Calculated properties

Compound & Space group & Case & Functional & Remark & Result & expt. \\
\hline
LaPrSi₄Zn₆ & No. 191 & - & PET-OMat-S (machine-learned potential) & - & V/N 18.4 A^3/atom & - \\
Ge₅Sn & No. 44 & arsenic incorporated on the germanium sublattice (next to 2 Ge and 2 Sn), +1.6% (100) biaxial strain ({110} of the parent cubic lattice), 10% As-doped & DFT-PBEsol & - & DOS within ~0.4 eV of E_F 0.247 states/eV per atom & - \\
GeSc₂Te₄ & No. 119 & - & hybrid DFT (HSE06) & - & calculated E_g (direct) 0.732 eV & - \\
NiAs-type PtSn(10-10) surface & - & 10.7 Å thick film & DFT-PBEsol & - & surface energy per unit area 1.07 J m-2 & - \\
t-barium tetrafluorostannate & - & - & HSE06@PBE & - & calculated E_g (direct) 4.489 eV & - \\
platinum (Pt) & - & (111)-oriented film, thickness of about 12 Å, with substitution of the outermost Pt by Cu & DFT-PBEsol & - & electron work function 4.76 eV & - \\
I₂KNa(11-20) surface & No. 166 & 9.4 Å thick film & hybrid DFT (HSE06) & - & calculated E_g (direct) 4.422 eV & - \\
Be₄Mg₂NP₃ & No. 8 & - & DFT-PBEsol & - & minimum distance between any two atoms 1.746 angstrom & - \\
HfSnTe₄ & No. 82 & neutral hafnium vacancy, referenced to the elemental phases, 30 atoms per supercell, biaxial ε_∥ = -1.2% in (001) & DFT-PBEsol & doubtful: it includes the strain energy of another functional's geometry & ΔE_f 2.00 eV & - \\
antimony selenide (Sb₂Se₃) & No. 62 & 2D sheet, 2 monolayers & HSEsol & - & calculated E_g (direct) 1.326 eV & bulk Sb2Se3 (orthorhombic, Pnma): smallest direct gap = 1.17 eV (298 K) \\
CrN₃Sr₃ & No. 176 & indium incorporated on the chromium sublattice, 1 out of 4 & SevenNet-0 (machine-learned potential) & - & substitutional energy 2.67 eV & - \\
AgS₃Ta & No. 63 & rhenium incorporated on the tantalum sublattice, 1 out of 6 & DFT-PBE & - & substitutional energy 3.26 eV & - \\
CGeRe₂Y & No. 63 & - & PET-OMat-S (machine-learned potential) & - & θ_D^el 315.2 K & - \\
Ti2CrWC4 & R-3m & - & DFT-PBEsol & - & calculated energy band gap 0.00 eV & - \\
Co₂PdPt(110) surface & No. 47 & 4.4 Å thick film & DFT-PBE & - & avg. NN distance r_NN 2.521 angstrom; slab thickness d between the centres of the outermost atoms 2.294 angstrom; minimum distance between any two atoms 2.460 angstrom & - \\
In₂STe & - & 2D sheet & hybrid DFT (HSE06) & - & electron affinity (EA) 3.45 eV & - \\